We ran PBE on eta2-AlCu (C2/m) and found that its shortest distance from Cu to another atom is 2.407 Å. When Cr2CuS4 (P2/m, No. 10) is calculated with PBE, the shortest distance from Cu to another atom is 2.408 Å.